Computed values

[DFT-PBEsol] InGa2N2As (Imm2): bulk modulus B_0 = 115 GPa
[vdW-DF] PbWF6 (R-3): bulk modulus B_0 = 29 GPa
[PET-OMAD-S (machine-learned potential)] LaPt3Ga4 (P4/mmm): bulk modulus B_0 = 117 GPa
[SevenNet-l3i5 (machine-learned potential)] LaY2Cu (P4mm): bulk modulus B_0 = 43 GPa
[DFT-HSE06] PdNiBi (P-62m): bulk modulus B_0 = 114 GPa
[PET-OMAD-S (machine-learned potential)] Zr4AlGe (I422): bulk modulus B_0 = 97 GPa
[DFT-PBEsol] Mg5Pt3 (Cmmm): bulk modulus B_0 = 100 GPa
[PET-MAD-S 1.6 (machine-learned potential)] TiNb2Si2 (P4/mbm): bulk modulus B_0 = 159 GPa
[MACE-MPA-0 (machine-learned potential)] FePtSi2 (P4/mmm): bulk modulus B_0 = 231 GPa
[DFT-PBEsol] LaYNiCu (Amm2): bulk modulus B_0 = 65 GPa
[MACE-MPA-0 (machine-learned potential)] Li3MgZn6Al2 (R3m): bulk modulus B_0 = 47 GPa
[DFT-PBEsol] Ir6Zn3AlGa2 (Immm): bulk modulus B_0 = 246 GPa
[MACE-MPA-0 (machine-learned potential)] Fe3Zn (Pm-3m): bulk modulus B_0 = 153 GPa
[DFT-PBEsol] Zr2WIn (P4/mmm): bulk modulus B_0 = 132 GPa
[DFT-PBEsol] TiTaB2 (Amm2): bulk modulus B_0 = 261 GPa
[PET-OMAD-S (machine-learned potential)] Hf4CN (I-4m2): bulk modulus B_0 = 163 GPa
[rVV10] ZrWSe2Te2 (P2/m): bulk modulus B_0 = 37 GPa
[HSE12] Lu3AuO6 (P-1): bulk modulus B_0 = 168 GPa
[PET-OMAD-S (machine-learned potential)] TaW2B6 (R-3m): bulk modulus B_0 = 290 GPa
[PET-OMAD-S (machine-learned potential)] MgBe3S2Te2 (R3m): bulk modulus B_0 = 59 GPa
[DFT-PBEsol] Zr3CoPtNiAl3 (P-6): bulk modulus B_0 = 157 GPa
[DFT-PBEsol] NaAlNH (P6_3mc): bulk modulus B_0 = 83 GPa
[PET-OMat-S (machine-learned potential)] Zn2Ni3Si (R-3m): bulk modulus B_0 = 150 GPa
[PET-OMAD-S (machine-learned potential)] ordered PbS0.2Se0.4Te0.4 (R3m): bulk modulus B_0 = 46 GPa